{"compound": "Hf3Ru2Ni", "space_group": "No. 123", "method": "r²SCAN+rVV10", "enthalpy of formation [eV atom⁻¹]": -0.68}
{"compound": "TiSnS2Se2", "space_group": "No. 44", "method": "r2SCAN", "theoretical electronic band gap [eV]": 0.00}